Calculations on the gas-phase ion-pair formation e⁻ + ZnMe(NEtMe) → Zn(NEtMe)⁺ + CH3⁻ + e⁻ with CCSD(T)//ωB97X-D3(BJ) (remark: not checked against measurements) yield a thermochemical reaction threshold ΔE(0 K) of 10.59 eV. Calculations on the gas-phase ion-pair formation e⁻ + TiCl(OMe) → TiCl⁺ + OCH3⁻ + e⁻ with r2SCAN-D4//ωB97X-D3(BJ) (remark: not checked against measurements) yield a thermochemical reaction threshold ΔE(0 K) of 10.47 eV. With r2SCAN-D4//ωB97X-D3(BJ), we obtain for the gas-phase dissociative ionization e⁻ + SnH3(OSiMe3) → SnH2(OSiMe3)⁺ (rearranged) + H + 2 e⁻ (remark: not checked against measurements) a thermochemical reaction threshold ΔE(0 K) of 9.52 eV. Calculations on the gas-phase dissociative electron attachment e⁻ + InEt2 → InEt⁻ + C2H5 with CCSD(T)//ωB97X-D3(BJ) (remark: not checked against measurements) yield a thermochemical reaction threshold ΔE(0 K) of 0.68 eV. With r2SCAN-D4//ωB97X-D3(BJ), we obtain for the gas-phase dissociative electron attachment e⁻ + SbH2(SiMe3) → SbH2⁻ + SiMe3 (remark: not checked against measurements) a thermochemical reaction threshold ΔE(0 K) of 1.17 eV. With PBE0-D3(BJ)//ωB97X-D3(BJ), we obtain for the electron-attachment-induced fragmentation of vapor-phase BH₂F into BH₂⁻ and neutral F (remark: not checked against measurements; a ground state's spin is unsure) a thermochemical reaction threshold ΔE(0 K) of 6.71 eV. With ωB97M-V//ωB97X-D3(BJ), we obtain for the gas-phase ion-pair formation e⁻ + SnMe3(SiMe3) → SnMe3⁻ + SiMe3⁺ + e⁻ (remark: not checked against measurements) a thermochemical reaction threshold ΔE(0 K) of 7.47 eV. With ωB97M-V//ωB97X-D3(BJ), we obtain for the gas-phase dissociative electron attachment e⁻ + IrF4 → IrF3⁻ + F (remark: not checked against measurements; a ground state's spin is unsure) a thermochemical reaction threshold ΔE(0 K) of 0.82 eV. With CCSD(T)//ωB97X-D3(BJ), we obtain for the gas-phase dissociative ionization e⁻ + C3F3 → CF2 + C2F⁺ + 2 e⁻ (parent molecule: trifluoropropargyl radical) (remark: not checked against measurements) a thermochemical reaction threshold ΔE(0 K) of 15.15 eV. Calculations on the gas-phase dissociative ionization e⁻ + SeMeCl → SeMe⁺ + Cl + 2 e⁻ with PBE0-D3(BJ)//ωB97X-D3(BJ) (remark: not checked against measurements) yield a thermochemical reaction threshold ΔE(0 K) of 11.46 eV. With B2GP-PLYP-D3(BJ)//ωB97X-D3(BJ), we obtain for the gas-phase dissociative electron attachment e⁻ + Hnacnac → CH3NHCCHC(CH3)NCH3⁻ + CH3 (parent molecule: N,N'-dimethyl-2,4-pentanediimine (enamine)) (remark: not checked against measurements) a thermochemical reaction threshold ΔE(0 K) of 2.99 eV. Calculations on the gas-phase dissociative ionization e⁻ + MoFCl4 → MoFCl3 + Cl⁺ + 2 e⁻ with ωB97M-V//ωB97X-D3(BJ) (remark: not checked against measurements) yield a thermochemical reaction threshold ΔE(0 K) of 14.92 eV. Calculations on the gas-phase dissociative ionization e⁻ + InF3(py) → InF2(py) + F⁺ + 2 e⁻ (py: pyridine) with PBE0-D3(BJ)//ωB97X-D3(BJ) (remark: not checked against measurements) yield a thermochemical reaction threshold ΔE(0 K) of 22.09 eV. Calculations on the electron-attachment-induced fragmentation of vapor-phase VCl₂ into VCl⁻ and neutral Cl with r2SCAN-D4//ωB97X-D3(BJ) (remark: not checked against measurements) yield a thermochemical reaction threshold ΔE(0 K) of 3.89 eV. With r2SCAN-D4//ωB97X-D3(BJ), we obtain for the gas-phase dissociative ionization e⁻ + TaCl3 → TaCl2 + Cl⁺ + 2 e⁻ (remark: not checked against measurements; a ground state's spin is unsure) a thermochemical reaction threshold ΔE(0 K) of 17.94 eV. With B2GP-PLYP-D3(BJ)//ωB97X-D3(BJ), we obtain for dissociative ionization of gaseous SeOCl₂ into SeCl₂ + O⁺ + 2 e⁻ by electron impact (remark: not checked against measurements) a thermochemical reaction threshold ΔE(0 K) of 17.31 eV.